Relaxed structures from a DFT study of an N vacancy near the interface of SiO2 on GaN(1-100)

They can include metastable forms and reference structures, such as a clean host or a free molecule. Learned potentials proposed many of the starting structures, and made any amorphous part.

A periodic cell (Ga160H8N159O140Si70, charge +1), relaxed in HSE06:
537
Lattice="12.7344 10.3688 0 -12.7344 10.3688 0 -0.7418 0.9081 25.2844" pbc="T T T"
N -1.839 4.702 0.42
N -1.839 15.069 0.427
Ga -1.829 2.728 0.595
N 4.576 4.835 0.642
Ga 1.393 8.044 0.606
N -1.882 9.889 0.648
N -11.272 10.037 0.608
N 1.462 10.034 0.608
Ga -1.829 13.096 0.6
N 4.574 15.201 0.635
Ga 1.393 18.415 0.605
Ga 1.405 2.795 0.693
N -5.021 4.61 0.701
N 1.398 4.747 0.679
Ga -1.801 7.935 0.655
Ga -4.998 8.015 0.7
Ga 7.738 8.017 0.704
N 10.852 9.888 0.654
Ga 1.404 13.162 0.692
N -5.018 14.981 0.713
N 1.397 15.115 0.675
Ga -1.8 18.302 0.656
Ga -8.184 8.052 0.801
Ga 4.55 8.054 0.808
N -8.113 10.008 0.833
N 4.62 10.009 0.835
Ga -8.14 13.246 0.809
Ga 4.592 13.244 0.807
N -5.037 9.984 0.911
N 7.696 9.985 0.913
Ga -5.002 13.065 0.944
Ga 7.73 13.064 0.942
Ga -0.215 0.239 1.499
Ga -3.396 5.363 1.542
Ga -0.252 5.425 1.472
Ga -0.215 10.607 1.499
Ga -0.25 15.793 1.473
N -0.224 2.189 1.578
Ga 2.969 5.48 1.6
N -3.391 7.311 1.629
N -0.184 7.377 1.592
N -0.223 12.556 1.579
Ga -3.393 15.732 1.551
Ga 2.969 15.848 1.595
N -3.389 17.681 1.632
N -0.182 17.746 1.592
Ga -6.565 5.423 1.651
Ga 6.171 5.425 1.66
N -6.577 7.366 1.689
N 2.919 7.421 1.679
N 6.158 7.368 1.694
Ga -9.748 10.649 1.694
Ga -3.387 10.58 1.723
Ga 2.985 10.649 1.695
Ga 9.346 10.581 1.725
N -3.33 12.524 1.729
N 9.403 12.525 1.725
N -9.752 12.601 1.69
N 2.981 12.599 1.69
N 2.92 17.79 1.674
Ga -6.588 10.635 1.838
Ga 6.146 10.635 1.84
N -6.62 12.574 1.838
N 6.112 12.574 1.837
Ga -0.225 2.824 3.415
N -3.386 4.776 3.42
N -0.229 4.787 3.355
N 2.972 4.811 3.443
Ga -0.202 8.008 3.425
N -0.206 9.972 3.38
Ga -0.223 13.193 3.417
N -3.385 15.145 3.426
N -0.228 15.156 3.353
N 2.972 15.18 3.438
Ga -0.201 18.377 3.425
N -0.206 20.342 3.38
Ga -3.365 2.823 3.517
Ga 2.968 2.854 3.505
Ga -9.792 8.025 3.501
Ga -6.577 7.999 3.522
Ga -3.383 7.971 3.465
Ga 2.941 8.025 3.505
Ga 6.157 8 3.527
Ga 9.351 7.972 3.467
N -3.382 9.93 3.528
N 9.351 9.931 3.529
N -9.768 9.983 3.504
N 2.965 9.982 3.505
Ga -3.361 13.191 3.521
Ga 2.967 13.224 3.505
N -6.582 15.171 3.504
N 6.152 15.171 3.495
N -6.585 9.949 3.614
N 6.147 9.949 3.616
Ga -6.583 13.221 3.609
Ga 6.148 13.222 3.608
Ga -1.79 5.421 4.343
Ga 1.352 5.43 4.341
Ga -1.786 15.79 4.346
Ga 1.353 15.799 4.339
N -1.775 2.182 4.409
N 1.357 2.207 4.381
Ga -4.967 5.423 4.386
Ga 4.547 5.443 4.405
N -8.195 7.389 4.427
N -4.971 7.368 4.421
N -1.776 7.37 4.392
N 1.356 7.38 4.419
N 4.538 7.388 4.432
N 7.763 7.368 4.425
Ga -11.381 10.619 4.37
Ga -1.771 10.593 4.381
Ga 1.352 10.62 4.372
Ga 10.962 10.593 4.379
N -1.772 12.55 4.414
N 1.357 12.576 4.384
N 7.774 12.558 4.449
Ga -4.965 15.792 4.393
Ga 4.547 15.813 4.4
N -1.776 17.74 4.391
N 1.357 17.751 4.416
Ga -8.193 10.616 4.458
Ga -4.964 10.597 4.452
Ga 4.538 10.617 4.46
Ga 7.769 10.598 4.454
N -8.196 12.572 4.461
N -4.958 12.557 4.45
N 4.537 12.572 4.462
Ga -1.799 2.831 6.228
Ga 1.363 2.836 6.213
N -4.976 4.789 6.231
N -1.798 4.789 6.203
N 1.365 4.793 6.202
Ga -1.78 8.012 6.231
N -11.365 9.978 6.217
N -1.782 9.966 6.228
N 1.368 9.975 6.218
N 10.95 9.966 6.225
Ga -1.791 13.202 6.236
Ga 1.363 13.208 6.218
N -4.974 15.159 6.239
N -1.794 15.158 6.201
N 1.365 15.164 6.195
N 4.558 15.168 6.241
Ga -1.778 18.38 6.23
Ga 1.372 18.389 6.248
N 4.557 4.797 6.25
Ga -8.188 8.02 6.265
Ga -4.978 8.013 6.254
Ga 1.371 8.021 6.25
Ga 4.546 8.02 6.269
Ga 7.758 8.013 6.258
N -8.187 9.972 6.278
N -4.975 9.965 6.279
N 4.543 9.97 6.279
N 7.757 9.965 6.28
Ga -8.178 13.211 6.271
Ga -4.964 13.204 6.268
Ga 4.551 13.214 6.273
Ga 7.763 13.203 6.268
N -0.219 2.195 7.148
Ga -3.384 5.426 7.144
Ga -0.219 5.431 7.138
Ga 2.953 5.433 7.14
N -9.784 12.568 7.145
Ga -3.373 15.795 7.147
Ga -0.214 15.8 7.145
Ga 2.951 15.806 7.137
Ga 6.162 15.801 7.149
N -6.586 7.383 7.17
N -3.37 7.378 7.156
N -0.198 7.38 7.209
N 2.95 7.383 7.212
N 6.147 7.382 7.172
Ga -9.785 10.61 7.16
Ga -6.582 10.61 7.162
Ga -3.371 10.61 7.155
Ga -0.205 10.609 7.157
Ga 2.947 10.613 7.164
Ga 6.148 10.611 7.162
Ga 9.362 10.608 7.154
N -6.569 12.569 7.164
N -3.376 12.566 7.184
N -0.214 12.564 7.159
N 2.95 12.568 7.151
N 6.161 12.569 7.167
N 9.355 12.565 7.181
Ga -6.57 15.801 7.155
N -3.368 17.747 7.157
N -0.198 17.753 7.204
N 2.953 17.76 7.205
Ga -0.207 20.974 7.152
Ga -0.24 2.835 8.96
N -3.39 4.79 8.99
N -0.222 4.795 9.001
N 2.953 4.789 8.996
Ga -6.592 8.023 9.004
Ga -3.371 8.027 8.979
Ga 6.145 8.022 9.005
N -9.775 9.979 8.996
N -6.588 9.974 8.99
N -3.381 9.981 8.992
N -0.201 9.966 8.996
N 2.953 9.967 8.996
N 6.142 9.971 8.988
N 9.353 9.98 8.991
Ga -9.764 13.199 8.959
Ga -6.559 13.218 8.984
Ga -3.386 13.211 9.017
Ga -0.22 13.214 8.979
Ga 2.96 13.213 8.969
Ga 6.159 13.215 8.991
Ga 9.333 13.208 9.012
N -6.57 15.171 9.003
N -3.373 15.161 8.99
N -0.216 15.172 8.992
N 2.954 15.173 8.975
N 6.166 15.17 8.993
Ga -3.361 18.392 8.982
N -0.205 20.341 8.992
Ga -0.184 8.023 9.054
Ga 2.96 8.027 9.059
Ga -0.181 18.389 9.053
Ga 2.959 18.399 9.056
N 1.36 2.183 9.833
N -1.804 2.208 9.936
Ga -4.974 5.416 9.931
Ga -1.823 5.428 9.927
Ga 1.371 5.464 9.859
Ga 4.556 5.45 9.897
N -4.97 7.37 9.864
N -1.785 7.376 9.945
N 7.767 7.37 9.859
Ga -11.355 10.569 9.932
Ga -8.179 10.597 9.913
Ga -4.995 10.634 9.876
Ga -1.787 10.621 9.904
Ga 1.382 10.588 9.938
Ga 4.548 10.595 9.912
Ga 7.735 10.632 9.87
Ga 10.944 10.613 9.905
N -8.16 12.56 9.859
N -1.797 12.579 9.939
N 1.37 12.551 9.864
N 4.563 12.557 9.87
Ga -4.954 15.787 9.918
Ga -1.8 15.792 9.948
Ga 1.372 15.836 9.909
Ga 4.556 15.82 9.877
N -8.183 7.406 9.987
N 4.549 7.393 9.985
N -4.992 12.591 9.954
N 7.737 12.589 9.95
N -1.781 17.748 9.953
N 1.402 7.375 10.096
N 1.402 17.787 10.085
Ga 1.349 2.794 11.6
Ga -4.968 8.053 11.645
Ga 7.783 8.053 11.639
Ga -8.149 13.23 11.641
Ga 1.38 13.251 11.637
O 1.292 4.799 11.692
N 4.563 4.816 11.709
N 4.526 9.948 11.732
N -8.203 9.989 11.747
N -5.015 10 11.68
N -1.785 9.969 11.722
N 7.72 9.994 11.672
N 10.952 9.975 11.728
Ga 4.55 13.223 11.666
N 1.364 15.215 11.717
N 4.559 15.181 11.68
Ga -1.815 2.856 11.761
N -4.958 4.785 11.793
N -1.851 4.805 11.778
Ga -1.792 8.032 11.755
Ga 4.575 8.012 11.847
N 1.394 9.921 11.761
N -11.343 9.968 11.778
Ga -5.008 13.221 11.81
Ga -1.785 13.229 11.774
Ga 7.702 13.209 11.809
N -4.92 15.161 11.774
N -1.818 15.178 11.801
Ga -1.771 18.388 11.773
Ga -8.159 8.044 11.851
Ga 1.427 8.005 12.014
Ga 1.416 18.401 12.019
N -9.787 12.648 12.475
N 2.949 12.599 12.519
N -0.167 2.191 12.623
N -6.484 7.348 12.612
N -3.414 7.435 12.643
N 6.259 7.358 12.605
Ga -3.406 10.599 12.593
Ga 9.32 10.595 12.589
N -3.391 12.531 12.64
N -0.158 12.521 12.606
N 9.333 12.53 12.638
Ga -6.541 15.785 12.611
N -3.408 17.809 12.647
Ga -0.317 5.427 12.733
Ga 6.128 10.55 12.665
Ga -6.594 10.572 12.684
Ga -0.195 10.554 12.686
Ga 2.963 10.622 12.721
Ga -9.767 10.652 12.743
N 6.087 12.513 12.721
Ga 2.983 15.793 12.654
Ga 6.137 15.756 12.655
Ga -0.21 20.929 12.706
Ga -3.424 5.457 12.807
N -6.644 12.548 12.751
Ga -3.376 15.825 12.81
Ga -0.208 15.751 12.751
Ga 3.082 5.284 12.936
N -0.24 7.336 12.879
N -0.238 17.712 12.908
N 3.104 7.294 13.128
N 3.103 17.756 13.103
H -3.353 12.806 13.622
H 9.357 12.805 13.619
Si -9.851 13.511 14.001
O 2.883 14.822 14.148
Si 0.04 2.859 14.231
O -0.188 4.439 14.219
O 6.086 9.548 14.191
O -6.63 9.55 14.194
O -3.561 9.784 14.186
O 9.167 9.791 14.185
H 2.891 10.271 14.2
H -9.834 10.403 14.243
Si 0.039 13.135 14.239
Si 2.892 13.238 14.16
O -0.184 14.714 14.243
O 5.994 14.776 14.178
O -6.622 14.865 14.169
Si -6.357 7.979 14.257
Si 6.383 7.983 14.255
Si -3.512 8.192 14.251
O -0.213 9.61 14.253
Si 5.753 13.208 14.329
Si -6.957 13.32 14.33
Si -3.51 18.567 14.253
O -0.222 20.002 14.276
Si -0.578 8.081 14.502
Si -0.58 18.461 14.516
O -3.249 5.044 14.577
O -3.257 15.428 14.586
O 1.56 2.612 14.752
O 1.507 12.674 14.777
O 4.268 12.729 14.815
O -8.514 13.115 14.777
O -7.52 7.092 14.942
O 5.227 7.091 14.948
Si 3.644 7.449 14.89
O -4.898 7.612 14.883
O 7.837 7.622 14.886
O -2.119 7.759 14.923
Si 3.636 17.861 14.886
O -2.124 18.145 14.936
O -1.086 12.297 15.035
O -1.004 1.979 15.069
O 6.656 12.513 15.437
O -6.207 12.551 15.5
O 0.184 7.362 15.719
O -9.05 8.927 15.678
O 3.627 8.865 15.69
O 2.917 6.304 15.79
O 2.851 16.822 15.83
O 0.168 17.766 15.753
Si -3.365 4.718 16.15
Si -3.378 15.082 16.151
O -4.843 14.495 16.458
O 7.921 14.481 16.474
Si -1.333 2.323 16.615
O -2.306 3.577 16.584
Si -1.382 12.654 16.58
O -2.355 13.909 16.578
Si -5.498 13.095 16.846
Si 7.274 13.064 16.819
O 8.252 11.843 17.136
O -4.524 11.864 17.133
O -3.154 5.881 17.246
O 0.06 2.724 17.306
Si 0.113 7.536 17.346
Si 3.882 9.11 17.296
Si -8.845 9.163 17.29
O 0.017 13.054 17.259
O -3.148 16.227 17.264
Si 2.804 6.328 17.44
O -1.997 11.389 17.362
O 10.783 11.419 17.379
Si 0.094 17.946 17.376
Si 2.785 16.779 17.461
O 0.416 9.106 17.567
O 0.389 19.519 17.601
O 2.795 10.247 17.665
O -9.957 10.284 17.652
O 1.258 6.512 17.859
O 3.629 7.631 17.923
O 1.245 16.946 17.918
O -9.102 7.701 17.95
O -7.459 9.633 18.004
O 5.276 9.568 17.997
O 3.422 5.017 18.134
O 6.318 13.342 18.071
O -6.4 13.394 18.132
O 3.412 15.457 18.134
O -1.232 7.23 18.155
Si -3.394 11.462 18.176
Si 9.376 11.45 18.183
O -1.259 17.632 18.171
Si 1.434 9.941 18.487
Si -11.299 9.967 18.502
Si -2.617 6.538 18.616
Si -2.624 16.902 18.628
O 9.057 10.03 18.797
O -3.734 10.053 18.803
Si 0.441 12.834 18.8
Si 0.443 2.483 18.857
O -3.767 7.543 19.12
O -11.933 11.306 19.093
O 0.792 11.285 19.051
O 1.683 13.761 19.076
O -3.791 17.89 19.136
O 1.667 3.419 19.184
O -3.295 12.627 19.295
O 9.434 12.614 19.305
Si 3.101 14.405 19.335
Si 3.124 3.991 19.366
O -8.556 13.154 19.424
O 4.192 13.236 19.43
Si 5.766 12.939 19.526
Si 5.627 9.84 19.587
Si -7.098 9.855 19.598
Si -6.969 12.932 19.562
O 1.843 8.954 19.673
O 1.859 19.346 19.679
O -0.777 2.931 19.788
Si -4.183 8.915 19.836
Si 8.563 8.912 19.836
O -6.646 11.386 19.825
O 6.033 11.383 19.795
O -0.755 13.29 19.762
O -2.31 5.61 19.929
O -2.3 15.98 19.941
O -5.799 8.97 20.037
O 6.949 8.996 20.034
Si -2.146 2.4 20.434
Si -2.125 12.764 20.411
O -8.42 9.605 20.52
O 4.308 9.568 20.508
O 3.153 4.694 20.805
Si 2.921 8.776 20.844
O -6.339 13.77 20.799
O 6.455 13.753 20.75
O 3.047 15.104 20.781
O 3.343 7.245 20.947
Si -9.8 8.797 20.851
O -1.851 11.279 20.945
O 10.87 11.29 20.976
O 3.377 17.642 20.964
O -4.576 5.352 21.154
O 5.5 5.819 21.241
O -3.316 9.108 21.206
O 9.423 9.103 21.21
O -4.56 15.686 21.169
O 5.455 16.119 21.216
Si -2.979 5.093 21.321
Si -2.96 15.446 21.331
O -2.665 3.509 21.476
Si 3.905 5.889 21.544
O -2.625 13.866 21.471
Si 6.702 15.136 21.546
Si 3.866 16.249 21.534
Si -6.029 15.152 21.571
O -0.68 8.998 21.778
Si -2.027 9.918 21.79
O -0.675 19.372 21.777
Si -2.027 20.283 21.801
O -10.674 9.185 22.141
O 2.056 9.173 22.136
O -2.394 5.768 22.708
O -2.387 16.122 22.721
Si 0.579 9.301 22.791
Si 0.583 19.677 22.791
O 3.502 5.782 23.119
O -12.426 10.89 23.124
O 0.311 10.883 23.123
O 3.478 16.141 23.113
O 6.725 15.043 23.169
O -6.017 15.056 23.192
O -2.215 10.432 23.303
O 10.519 10.414 23.319
O -4.525 11.04 23.837
O 8.21 11.042 23.839
O -7.309 11.071 23.898
O 5.425 11.067 23.9
O -10.108 11.265 23.858
O 2.627 11.258 23.858
O -4.462 6.612 23.961
O -4.457 16.985 23.968
Si -2.857 6.466 24.106
O -7.107 6.802 24.125
Si -2.852 16.829 24.114
O 5.634 6.823 24.151
O 0.556 8.44 24.152
O 0.559 18.814 24.151
Si -5.83 5.851 24.253
Si -2.992 11.404 24.29
Si 9.743 11.4 24.294
Si -11.64 11.665 24.27
Si 1.096 11.66 24.27
Si -5.827 16.234 24.271
O -2.643 2.592 24.373
O 0.789 2.857 24.376
Si 4.044 6.617 24.38
O -2.289 7.92 24.378
O -2.649 12.966 24.374
O 0.79 13.221 24.376
Si 4.037 16.977 24.367
O -2.279 18.282 24.384
O -9.255 8.086 24.524
O 3.475 8.091 24.531
H -5.706 8.725 24.471
H 7.039 8.734 24.475
Si -8.705 11.67 24.509
Si 4.029 11.667 24.51
Si -5.876 11.535 24.553
Si 6.857 11.535 24.554
O -8.658 13.262 24.555
O 4.075 13.259 24.553
O -5.786 13.106 24.67
O 6.944 13.106 24.668
H 0.689 5.989 24.998
H 0.686 16.356 24.994
